Simulation summary

[r²SCAN] Al7Pt4Y3 [C2/m]: colour CIELAB (L*) = 81, colour CIELAB (a*) = -1, colour CIELAB (b*) = 7, colour CIELAB (C*) = 7
[r²SCAN] Cu2LiNpP2 [P-3m1]: field gradient's asymmetry (P) = 0.00